Compound, Space group, System, Method, Result
Al3BiTe6, P-31c, -, r²SCAN+rVV10, calculated density 4.05 g/cc; energy relative to competing phases 34 meV atom⁻¹; E_coh per atom 3.31 eV per atom
Sn4CoLa2, Amm2, "double counting: fixed, kelvin: 600", PBEsol+DMFT at 600 K with a fixed double counting, "magnetic-ion character at the poorer band edge in DMFT, set to 0 if gapless or if a wide band determines the gap 0.00 %"
NaYbSiO4, Pnma, -, HSE06, computed bandgap 4.9 eV
VNbSrO6, P2_1/c, -, r2SCAN, formation energy -2.9 eV per atom
ZnIr4Zr3(321) slab, Im-3m, -, r2SCAN, E_surf 1.6 J/m^2
Fe3Mg8Cu9Sb4O27, Cm, -, r²SCAN+U, "stabilization energy of the most stable spin configuration found, collinear or not, relative to the trial's own configuration 11.2 meV per magnetic atom; energy gain of noncollinear order at fixed geometry 12.1 meV per magnetic atom; angle between the closest noncollinear magnetic moments 144 degrees; noncollinear (NCL) energy gain ΔE vs. the lowest collinear (CL) state 11.2 meV per magnetic atom; stabilisation energy of non-coplanar magnetic order with respect to the lowest-energy planar or collinear order 0.0 meV per magnetic atom; ΔE = E(FM) − E(lowest order, noncollinear included) 218 meV per magnetic atom"
Co2FeZr3N, Fd-3m, -, r2SCAN, net magnetization 0.7 μB/atom
Sc16IrZnGa6Al8, Fm-3m, -, r2SCAN, net magnetization 0.0 μB/atom